Formula  System  Functional  Remark  Quadrupole coupling C_Q of ¹⁷O [MHz]
amorphous InGaZnO4 quenched at 270 K/ps  O atom (bonded to 1 In, 1 Ga and 2 Zn at 1.94 to 2.25 Å), undefected host, quenched structure no. 2  r2SCAN with semicore states  such values missed their lab check; a learned potential made the glass  3.11